Simulation summary

* Fe5Ni2Pt (Pm), at 6 GPa: PBEsol volume 11 Å³ per atom
* TiMo (R-3m), at 1.5 GPa: AM05 volume 16 Å³ per atom